Computed values

the reaction Co(Me-amd)2(g) + 4 HCOOH(g) → Co(s) + 4 HCN(g) + 8 CO(g) + 11 H2(g), Me-amd: N,N'-dimethylacetamidinate by rev-vdW-DF2 (remark: this method missed its lab check, putting depositions too far uphill) => electronic energy change of the reaction, ΔE 16.34 eV, free energy of reaction, ΔGr, at 200 °C and a partial pressure of 1 bar for each gas 1.71 eV, free energy of reaction, ΔGr, at 300 °C and a partial pressure of 1 bar for each gas -0.73 eV, free energy of reaction, ΔGr, at 400 °C and a partial pressure of 1 bar for each gas -3.18 eV
reaction Ni(iPr-dad)2(g) + 1/3 Si3H8(g) → NiSi(s) + 2 iPr-dad(g) + 4/3 H2(g), iPr-dad: 1,4-diisopropyl-1,4-diazabutadiene by optB88-vdW//rev-vdW-DF2 (remark: this method missed its lab check, putting depositions too far uphill) => electronic energy change of the reaction, ΔE -0.14 eV, free energy of reaction, ΔGr, at 200 °C and a partial pressure of 1 bar for each gas -1.77 eV, free energy of reaction, ΔGr, at 300 °C and a partial pressure of 1 bar for each gas -2.08 eV, free energy of reaction, ΔGr, at 400 °C and a partial pressure of 1 bar for each gas -2.39 eV
reaction Co(EtCp)2(g) + H2(g) + 2 SiH4(g) → CoSi2(s) + 7 C2H4(g) by r²SCAN+rVV10//rev-vdW-DF2 (remark: this method missed its lab check, putting depositions too far uphill) => electronic energy change of the reaction, ΔE 0.38 eV, free energy of reaction, ΔGr, at 200 °C and a partial pressure of 1 bar for each gas -1.78 eV, free energy of reaction, ΔGr, at 300 °C and a partial pressure of 1 bar for each gas -2.31 eV, free energy of reaction, ΔGr, at 400 °C and a partial pressure of 1 bar for each gas -2.83 eV
the reaction Ni(iPr-dad)2(g) + 2 SiH2Cl2(g) → NiSi2(s) + 2 iPr-dad(g) + 4 HCl(g), iPr-dad: 1,4-diisopropyl-1,4-diazabutadiene by r²SCAN+rVV10//rev-vdW-DF2 (remark: this method missed its lab check, putting depositions too far uphill) => electronic energy change of the reaction, ΔE 2.82 eV, free energy of reaction, ΔGr, at 200 °C and a partial pressure of 1 bar for each gas 0.50 eV, free energy of reaction, ΔGr, at 300 °C and a partial pressure of 1 bar for each gas 0.05 eV, free energy of reaction, ΔGr, at 400 °C and a partial pressure of 1 bar for each gas -0.40 eV
reaction Ni(acac)2(g) + 16 O3(g) → Ni(s) + 10 CO2(g) + 7 H2(g) + 16 O2(g), acac: acetylacetonate by optB88-vdW//rev-vdW-DF2 (remark: this method missed its lab check, putting depositions too far uphill) => electronic energy change of the reaction, ΔE -52.05 eV, free energy of reaction, ΔGr, at 200 °C and a partial pressure of 1 bar for each gas -63.38 eV, free energy of reaction, ΔGr, at 300 °C and a partial pressure of 1 bar for each gas -65.51 eV, free energy of reaction, ΔGr, at 400 °C and a partial pressure of 1 bar for each gas -67.62 eV
MoBr4(g) + (10/3) SiH3N(CH3)2(g) ⟶ MoSi2(s) + (4/3) SiHBr3(g) + (10/3) CH3NCH2(g) + 6 H2(g) by rev-vdW-DF2 (remark: this method missed its lab check, putting depositions too far uphill) => electronic energy change of the reaction, ΔE 0.90 eV, free energy of reaction, ΔGr, at 200 °C and a partial pressure of 1 bar for each gas -3.32 eV, free energy of reaction, ΔGr, at 300 °C and a partial pressure of 1 bar for each gas -4.05 eV, free energy of reaction, ΔGr, at 400 °C and a partial pressure of 1 bar for each gas -4.78 eV
the reaction Rh(C2H4)2(acac)(g) + 47/4 O2(g) → Rh(s) + 9 CO2(g) + 15/2 H2O(g), acac: acetylacetonate by optB88-vdW//rev-vdW-DF2 (remark: this method missed its lab check, putting depositions too far uphill) => electronic energy change of the reaction, ΔE -49.04 eV, free energy of reaction, ΔGr, at 200 °C and a partial pressure of 1 bar for each gas -51.03 eV, free energy of reaction, ΔGr, at 300 °C and a partial pressure of 1 bar for each gas -51.49 eV, free energy of reaction, ΔGr, at 400 °C and a partial pressure of 1 bar for each gas -51.95 eV
reaction MoCp(CO)2(NO)(g) + 4 H2(g) → Mo(s) + HCN(g) + 3 CO(g) + 3 CH4(g) by r²SCAN+rVV10//rev-vdW-DF2 (remark: this method missed its lab check, putting depositions too far uphill) => electronic energy change of the reaction, ΔE -0.64 eV, free energy of reaction, ΔGr, at 200 °C and a partial pressure of 1 bar for each gas -2.09 eV, free energy of reaction, ΔGr, at 300 °C and a partial pressure of 1 bar for each gas -2.47 eV, free energy of reaction, ΔGr, at 400 °C and a partial pressure of 1 bar for each gas -2.82 eV
the reaction WF6(g) + 2 NH3(g) → W(s) + N2(g) + 6 HF(g) by rev-vdW-DF2 (remark: this method missed its lab check, putting depositions too far uphill) => electronic energy change of the reaction, ΔE 4.44 eV, free energy of reaction, ΔGr, at 200 °C and a partial pressure of 1 bar for each gas 1.53 eV, free energy of reaction, ΔGr, at 300 °C and a partial pressure of 1 bar for each gas 0.98 eV, free energy of reaction, ΔGr, at 400 °C and a partial pressure of 1 bar for each gas 0.42 eV
reaction Ir(EtCp)(chd)(g) + 3/4 O2(g) → Ir(s) + cyclo[C(CHCH3)CHCHCHCH](g) + C6H6(g) + 3/2 H2O(g), chd: 1,3-cyclohexadiene by optB88-vdW//rev-vdW-DF2 (remark: this method missed its lab check, putting depositions too far uphill) => electronic energy change of the reaction, ΔE -3.28 eV, free energy of reaction, ΔGr, at 200 °C and a partial pressure of 1 bar for each gas -4.78 eV, free energy of reaction, ΔGr, at 300 °C and a partial pressure of 1 bar for each gas -5.08 eV, free energy of reaction, ΔGr, at 400 °C and a partial pressure of 1 bar for each gas -5.37 eV
ZrSi2(s) formation via ZrI4(g) + 4 SiH2I2(g) → ZrSi2(s) + 2 SiI2(g) + 8 HI(g) by r²SCAN+rVV10//rev-vdW-DF2 (remark: this method missed its lab check, putting depositions too far uphill) => electronic energy change of the reaction, ΔE 9.03 eV, free energy of reaction, ΔGr, at 200 °C and a partial pressure of 1 bar for each gas 5.58 eV, free energy of reaction, ΔGr, at 300 °C and a partial pressure of 1 bar for each gas 4.95 eV, free energy of reaction, ΔGr, at 400 °C and a partial pressure of 1 bar for each gas 4.32 eV
the reaction Cu(P(CH3)3)(acac)(g) + 7/2 O3(g) → Cu(s) + CH3C(O)CHCO(g) + P(CH3)3(g) + CO2(g) + 7/2 O2(g) + 3/2 H2O(g), acac: acetylacetonate by rev-vdW-DF2 (remark: this method missed its lab check, putting depositions too far uphill) => electronic energy change of the reaction, ΔE -10.44 eV, free energy of reaction, ΔGr, at 200 °C and a partial pressure of 1 bar for each gas -13.02 eV, free energy of reaction, ΔGr, at 300 °C and a partial pressure of 1 bar for each gas -13.54 eV, free energy of reaction, ΔGr, at 400 °C and a partial pressure of 1 bar for each gas -14.05 eV
reaction 1/2 [ScBr3]2(g) + 7/2 Si2Cl6(g) → ScSi(s) + 3 SiBrCl3(g) + 3 SiCl4(g) by optB88-vdW//rev-vdW-DF2 (remark: this method missed its lab check, putting depositions too far uphill) => electronic energy change of the reaction, ΔE 1.55 eV, free energy of reaction, ΔGr, at 200 °C and a partial pressure of 1 bar for each gas 0.38 eV, free energy of reaction, ΔGr, at 300 °C and a partial pressure of 1 bar for each gas 0.17 eV, free energy of reaction, ΔGr, at 400 °C and a partial pressure of 1 bar for each gas -0.03 eV
reaction Ru(C6H6)(chd)(g) + AlH(CH3)2(g) → RuAl(s) + 2 C6H6(g) + 1/2 H2(g) + 2 CH4(g), chd: 1,3-cyclohexadiene by RPBE//rev-vdW-DF2 (remark: this method missed its lab check, putting depositions too far uphill) => electronic energy change of the reaction, ΔE -4.42 eV, free energy of reaction, ΔGr, at 200 °C and a partial pressure of 1 bar for each gas -5.73 eV, free energy of reaction, ΔGr, at 300 °C and a partial pressure of 1 bar for each gas -6.00 eV, free energy of reaction, ΔGr, at 400 °C and a partial pressure of 1 bar for each gas -6.26 eV
reaction HfCl4(g) + 5/2 SiHCl3(g) + 3/2 H2(g) → HfSi(s) + 3/2 SiCl4(g) + 11/2 HCl(g) by r²SCAN+rVV10//rev-vdW-DF2 (remark: this method missed its lab check, putting depositions too far uphill) => electronic energy change of the reaction, ΔE 5.27 eV, free energy of reaction, ΔGr, at 200 °C and a partial pressure of 1 bar for each gas 4.16 eV, free energy of reaction, ΔGr, at 300 °C and a partial pressure of 1 bar for each gas 3.93 eV, free energy of reaction, ΔGr, at 400 °C and a partial pressure of 1 bar for each gas 3.71 eV
reaction 3 MoBr4(g) + 5 SiH3CH3(g) → Mo3Si(s) + 4 SiHBr3(g) + 11/2 H2(g) + 5 CH3(g) by RPBE//rev-vdW-DF2 (remark: this method missed its lab check, putting depositions too far uphill) => electronic energy change of the reaction, ΔE 3.90 eV, free energy of reaction, ΔGr, at 200 °C and a partial pressure of 1 bar for each gas -0.25 eV, free energy of reaction, ΔGr, at 300 °C and a partial pressure of 1 bar for each gas -0.97 eV, free energy of reaction, ΔGr, at 400 °C and a partial pressure of 1 bar for each gas -1.69 eV
reaction Ti(N(CH3)2)3Cp(g) + 2 SiH2Cl2(g) → TiSi2(s) + CpH(g) + 3 CH3NCH2(g) + H2(g) + 4 HCl(g) by RPBE//rev-vdW-DF2 (remark: this method missed its lab check, putting depositions too far uphill) => electronic energy change of the reaction, ΔE 5.91 eV, free energy of reaction, ΔGr, at 200 °C and a partial pressure of 1 bar for each gas 1.34 eV, free energy of reaction, ΔGr, at 300 °C and a partial pressure of 1 bar for each gas 0.51 eV, free energy of reaction, ΔGr, at 400 °C and a partial pressure of 1 bar for each gas -0.33 eV
reaction PtF6(g) + 3 Zn(C2H5)2(g) → Pt(s) + 3 Zn(g) + 6 C2H4(g) + 6 HF(g) by RPBE//rev-vdW-DF2 (remark: this method missed its lab check, putting depositions too far uphill) => electronic energy change of the reaction, ΔE -3.15 eV, free energy of reaction, ΔGr, at 200 °C and a partial pressure of 1 bar for each gas -10.47 eV, free energy of reaction, ΔGr, at 300 °C and a partial pressure of 1 bar for each gas -11.90 eV, free energy of reaction, ΔGr, at 400 °C and a partial pressure of 1 bar for each gas -13.32 eV
reaction 1/2 [RuCl2(CO)3]2(g) + 2/3 AlH3(N(CH3)3)(g) → Ru(s) + 2/3 AlCl3(g) + 2/3 N(CH3)3(g) + 3 CO(g) + H2(g) by r²SCAN+rVV10//rev-vdW-DF2 (remark: this method missed its lab check, putting depositions too far uphill) => electronic energy change of the reaction, ΔE 1.42 eV, free energy of reaction, ΔGr, at 200 °C and a partial pressure of 1 bar for each gas -1.65 eV, free energy of reaction, ΔGr, at 300 °C and a partial pressure of 1 bar for each gas -2.24 eV, free energy of reaction, ΔGr, at 400 °C and a partial pressure of 1 bar for each gas -2.82 eV
reaction Ir(C2H4)2Cp(g) + 15/7 AlH(CH3)2(g) → IrAl(s) + 8/7 AlCp(g) + 2 C2H4(g) + 25/7 CH4(g) by optB88-vdW//rev-vdW-DF2 (remark: this method missed its lab check, putting depositions too far uphill) => electronic energy change of the reaction, ΔE -3.94 eV, free energy of reaction, ΔGr, at 200 °C and a partial pressure of 1 bar for each gas -5.57 eV, free energy of reaction, ΔGr, at 300 °C and a partial pressure of 1 bar for each gas -5.94 eV, free energy of reaction, ΔGr, at 400 °C and a partial pressure of 1 bar for each gas -6.28 eV